Simulation summary

Calculations on a near-interface W vacancy in the amorphous HfO2/monolayer WS2 stack (3.1 Å deep in single-layer WS2 (interface 2), S-coordinated site, CN = 6) with HSE06+D3(BJ) (remark: one site in one model; shallow levels aren't counted; includes a wider rearrangement of the stack; the carrier is trapped on other atoms nearby) yield a stable charge with the Fermi level at the VBM of monolayer WS2 of 3 e and a stable charge with the Fermi level at the CBM of monolayer WS2 of -3 e.